Computed values

tetragonal Sr$_2$TiO$_4$(001)/trigonal Si$_3$N$_4$(10$\bar{1}$0) stack / r²SCAN+rVV10 / work of separation: 2.25 J/m² / shortest distance across: 1.60 Å / interface dipole: -2.53 eV